Calculated properties

[DFT-PBEsol] A15 Mo3Ge: formation energy = -0.2 eV per atom [observed: formation enthalpy -21 kJ/mol]
[mBEEF] VMo (#221): formation energy = -0.2 eV per atom
[r²SCAN+rVV10] Cu3In2GaO6 (#12) (remark: doubtful: it includes the strain energy of another functional's geometry): formation energy = -1.4 eV per atom
[DFT-PBEsol] NaNbS3 (#148): formation energy = -1.0 eV per atom
[r²SCAN+SOC] ordered Hf0.5Zr0.5VGe (#107): formation energy = -0.7 eV per atom
[SCAN] Sc4PS4 (#87): formation energy = -2.0 eV per atom
[DFT-HSE06] HfAuLi2 (#216): formation energy = -0.1 eV per atom
[PET-OMAD-S (machine-learned potential)] MgCu2-type BaPt2: formation energy = -0.7 eV per atom
[optB88-vdW] Ba2AuCu (#160): formation energy = -0.5 eV per atom
[LAK] GaSc2BP4 (#6) (remark: doubtful: it includes the strain energy of another functional's geometry): formation energy = -0.6 eV per atom
[optB88-vdW] YTaAs (#139): formation energy = -0.8 eV per atom
[vdW-DF2] SrSn4S5 (#71): formation energy = -1.0 eV per atom
[DFT-PBEsol] Ba2Li3Ge (R-3m): formation energy = -0.1 eV per atom
[MACE-MPA-0 (machine-learned potential)] YCuAu2 (#139): formation energy = -0.5 eV per atom
[OFR2] LaYRhNi (Amm2) (remark: doubtful: it includes the strain energy of another functional's geometry): formation energy = -0.6 eV per atom
[SevenNet-0 (machine-learned potential)] Ba3Ta2O8 (R-3m): formation energy = -3.0 eV per atom